Calculated properties

According to PBE+D3(BJ), a freestanding sheet of trigonal hafnium(IV) telluride (HfTe2) (P-3m1) (1 layer) has a WF of 4.70 eV.